First-principles data

Crystal & Case & Functional & Remark & ¹¹⁵In quadrupole coupling C_Q (eQV_zz/h) [MHz] & EFG asymmetry parameter η \\
\hline
amorphous InGaZnO4 & In atom (neighbours O at 2.05, 2.09, 2.24 and 2.34 Å; H at 1.75 Å; nearest metal In at 3.17 Å; 1.75 Å from the defect) at an O vacancy holding two H (charge 0; as two H on metals; the missing O was bonded to 2 In and 1 Zn; nearest metals In at 2.0 Å, In at 2.4 Å, Zn at 3.2 Å, Ga at 3.3 Å and Ga at 3.6 Å) & HSE06 on r2SCAN geometries & such values missed their lab check, which had only other elements; a learned potential made the glass & -459 & 0.48 \\